Calculated properties

Crystal & System & Theory & Result \\
\hline
homogeneous gas-phase protolytic reaction between Ta(CH₃)₃Cl₂ and N₂H₄ producing Ta(NH₂NH)(CH₃)₃Cl and HCl & - & ωB97X-D3(BJ) & Ta-N distance (new bond in the first product) 1.97 Å; Ta-N Mayer bond order (new bond in the first product) 1.47; Hirshfeld charge on the Ta in the first product 0.64 e; H-Cl distance (new bond in the second product) 1.28 Å; H-Cl Mayer bond order (new bond in the second product) 0.99 \\
the transition state of the gas-phase ligand exchange Ta((CH3)3CN)(N(CH3)2)3 + BCl3 → Ta((CH3)3CN)(N(CH3)2)2Cl + BCl2N(CH3)2 & singlet path, step 2 of 2 & ωB97X-D3(BJ) & Ta-N distance (bond that the reaction breaks) 2.70 Å; Ta-N Mayer bond order (bond that the reaction breaks) 0.17; B-Cl distance (bond that the reaction breaks) 2.83 Å; B-Cl Mayer bond order (bond that the reaction breaks) 0.11; Ta-Cl distance (bond that the reaction forms) 2.43 Å; Ta-Cl Mayer bond order (bond that the reaction forms) 0.86 \\